Simulation summary

NaGeTaO5 [C2/c] by the study of doping limits (r²SCAN, against HSE06's band edges) => n-type Fermi-level pinning position below the conduction band edge 0.88 eV